Bi₃GaIn₁₂ (P4/mmm)
functional: r²SCAN
remark: elastically unstable
volumetric mass density: 7.87 g cm⁻³

Ba2La2Ge4O13 (C2/c)
functional: r²SCAN
shortest Ge–O bond length: 1.72 Å
shortest La–O bond length: 2.39 Å
shortest Ba–O bond length: 2.74 Å